crystal, symmetry, system, method, remark, formation energy [eV per atom]
ZrPtSe2Te2, -, isolated sheet, MACE-MPA-0 (machine-learned potential), -, -0.7
rhombohedral ordered Hg0.8Mg0.2Se0.2Te0.8, R3m, -, revPBE+D3(BJ), -, -0.2
CoFe, R-3m, -, DFT-r2SCAN, doubtful: it includes the strain energy of another functional's geometry, 0.0
tetragonal magnesium lead oxide (MgPbO2), P4mm, -, DFT (LDA), doubtful: it includes the strain energy of another functional's geometry, -1.9
AgIn, R-3m, -, PET-OMat-S (machine-learned potential), -, 0.0
orthorhombic hafnium titanium ruthenium nitride (Hf2TiRuN4), Pmmm, -, SCAN, -, -1.4
orthorhombic In2AlP2Sb, Imm2, -, revPBE, -, -0.2
trigonal molybdenum niobium nitride (MoNb2N3), P-3m1, -, PET-OMat-S (machine-learned potential), -, -0.6
orthorhombic tantalum niobium nitride (Ta2NbN3), Pmc2_1, -, DFT (LDA), doubtful: it includes the strain energy of another functional's geometry, -1.8
monoclinic ordered Sn0.5Si4.5C, Cm, -, PET-OMat-S (machine-learned potential), -, 0.2
hexagonal In6SbBi, P-6m2, -, DFT-PBE, -, 0.1
monoclinic Na2SnCAsO7, P2_1/m, -, MACE-MPA-0 (machine-learned potential), -, -1.7
orthorhombic cadmium gallium tantalum arsenide (Cd2GaTaAs4), Pmm2, -, rev-vdW-DF2, -, 0.0
trigonal GeSi4C, P3m1, -, DFT-r2SCAN, -, 0.3
TiCoZn2, Fm-3m, -, DFT-PBE, -, -0.1
monoclinic AsB3, Cm, -, rVV10, -, 0.6